DFT results

1. nitrogen at the Σ9 (221)[1-10] symmetric tilt grain boundary in fcc copper, most stable site, one solute atom per 0.77 nm²: r²SCAN shortest N-Cu distance from the solute 1.98 Å, Bader charge on the N solute atom -1.20 e, atomic volume of the N solute (Voronoi) 8.3 Å^3